Computed values

matlockite-type cerium oxychloride (100) surface, 4.0 Å slab | PBEsol+U | electron affinity 2.2 eV
Cs$_{2}$Cd$_{2}$OSe$_{2}$ [No. 2] | hybrid DFT (HSE06) | lattice constant a 13.48 Å | lattice constant b 4.391 Å | lattice constant c 8.347 Å | density 5.229 g/cm³ | mean distance to the nearest neighbour 2.581 Å | mean distance from Cs to its 2 nearest neighbours 3.134 Å
V$_{7}$Ge [No. 200], As$_{\mathrm{Ge}}$ defect, substitution level 1/4 | hybrid DFT (HSE06) | substitution energy -0.7 eV
SrCoTeO$_{5}$ (010) surface [No. 15], 9.4 Å slab | PBEsol+DMFT | largest lasting moment of a d shell in the paramagnet 2.883 μB | largest instantaneous moment of a d shell 2.923 μB
PtAuAg$_{2}$ (11$\bar{2}$0) surface [No. 187], 8.4 Å slab | DFT (PBEsol) | work function 4.7 eV
Ni$_{4}$Cu [No. 87] | BEEF-vdW | net magnetic moment 0.4 μB per atom
ZrPdSi [No. 62], neutral v$_{\mathrm{Zr}}$ defect, 24-atom cell, chemical potentials of the pure elements | vdW-DF3-opt2 | formation energy 4.3 eV
NaSr$_{3}$Be$_{3}$B$_{3}$O$_{9}$F$_{4}$ [No. 160], neutral F$_{\mathrm{i}}$ defect, 46 atoms per supercell | DFT (PBEsol) | net spin moment of the cell 0.993 μB | largest spin moment on one atom 0.185 μB
SrCaTe4 [P4/nbm] | sX-LDA | computed smallest direct gap 1.406 eV
1T-HfS2 [P-3m1], Mn substituting for Hf, 1 in 9 | DFT (PBEsol) | net spin moment of the cell 3 μB | largest spin moment on one atom 3.166 μB
TiCo$_{2}$Al [No. 44] | DFT (PBEsol) | transverse speed of sound in a polycrystal 2.636 km/s | elastic Debye temperature 386.5 K
HfTiPt3Ni3 [Fmmm] | DFT (r2SCAN) (remark: doubtful: the average over energy may be far from the value at the Fermi level itself, and can even change the other way) | density of states within about 0.4 eV of the Fermi level 0.459 states/eV per atom